At the rev-vdW-DF2 level, the reaction ZnCl2* → ZnCl* + Cl* on W(110) (remark: this method missed its lab check; no saddle was found on the path; a reactant or product has no intact minimum) shows an energy of the proposed path's top relative to the gas-phase reactant of -2.21 eV.